Relaxed structures from a DFT study of the reaction SiH4* → SiH3* + H* on Si-terminated TaSi2(10-12) precovered with 9.2 Cl per nm²

They can include metastable forms and reference structures, such as a clean host or a free molecule. Learned potentials proposed many of the starting structures, and made any amorphous part.

A slab (Cl14Si60Ta27), relaxed in rev-vdW-DF2 with the first 45 atoms held:
101
Lattice="14.3049 0 0 -4.6427 10.6756 0 0 0 25" pbc="T T F"
Si 10.787 1.638 6
Si 6.519 2.264 6.038
Si -0.298 5.197 6
Si 9.74 5.822 6.038
Si 2.923 8.755 6
Si -1.344 9.381 6.038
Si 13.721 0.529 6.488
Si 2.636 4.087 6.488
Si 5.857 7.646 6.488
Ta 8.317 0.564 6.88
Si 4.068 1.101 6.86
Ta 11.538 4.123 6.88
Si 7.289 4.66 6.86
Ta 0.454 7.681 6.88
Si 10.509 8.218 6.86
Ta 0.257 3.004 7.31
Ta 3.478 6.563 7.31
Ta 6.698 10.121 7.31
Ta 1.67 0.107 7.74
Ta 4.891 3.665 7.74
Ta 8.112 7.224 7.74
Si 9.069 3.049 7.759
Si -2.015 6.607 7.759
Si 1.205 10.166 7.759
Si 12.182 1.921 8.132
Si 1.098 5.48 8.132
Si 4.319 9.038 8.132
Si 6.761 2.045 8.581
Si 2.493 2.671 8.62
Si 9.981 5.604 8.581
Si 5.714 6.229 8.62
Si -1.103 9.162 8.581
Si 8.935 9.788 8.62
Si 9.695 0.936 9.069
Si -1.389 4.494 9.069
Si 1.831 8.053 9.069
Si 0.042 1.508 9.442
Si 3.263 5.067 9.442
Si 6.483 8.625 9.442
Ta 4.291 0.971 9.461
Ta 7.512 4.53 9.461
Ta 10.733 8.088 9.461
Ta 10.536 3.411 9.891
Ta -0.548 6.97 9.891
Ta 2.672 10.528 9.891
Ta 11.938 0.527 10.28
Si 5.056 3.438 10.306
Ta 0.85 4.057 10.29
Si 8.255 7.027 10.296
Ta 4.086 7.623 10.337
Si -2.784 10.566 10.318
Si 8.183 2.292 10.712
Si 11.342 5.877 10.687
Si 0.309 9.445 10.701
Si 2.708 2.436 11.105
Si 1.707 6.66 11.216
Si 9.145 9.628 11.162
Si 4.914 10.203 11.25
Si 12.789 3.052 11.333
Si 5.879 5.991 11.281
Si 5.707 1.323 11.736
Si 8.896 4.937 11.692
Si -2.199 8.515 11.708
Ta 6.801 8.54 11.941
Ta 0.361 1.396 11.984
Ta 3.469 4.879 11.982
Si -0.883 5.471 12.043
Si 10.349 1.973 12.164
Si 2.467 9.021 12.167
Ta 9.737 7.401 12.341
Ta 6.535 3.759 12.405
Ta 3.309 0.231 12.453
Ta 0.043 7.971 12.803
Si 11.867 0.269 12.932
Ta 7.964 0.858 12.898
Ta 11.108 4.475 12.864
Si 4.517 7.93 12.961
Si 1.147 5.269 13.122
Si 4.164 2.661 13.188
Si -3.773 9.831 13.224
Si 7.4 6.356 13.257
Si 1.789 2.946 13.646
Si 8.754 3.288 13.61
Si -2.325 6.82 13.641
Si 0.995 10.31 13.71
Cl 4.029 6.109 14.131
Si 13.427 1.526 14.187
Si 4.402 9.725 14.546
Cl 5.546 3.321 14.8
Cl 12.588 3.481 14.797
Cl -2.218 10.197 14.79
Cl 0.917 6.746 14.862
Cl 9.721 4.629 15.057
Cl 8.332 1.815 15.315
Cl 7.08 6.512 15.333
Cl -2.326 7.035 15.744
Cl 6.112 10.042 15.728
Cl 5.391 0.036 15.763
Cl 1.896 3.151 15.754
Cl 3.281 8.762 16.029
Cl 13.731 0.743 16.073
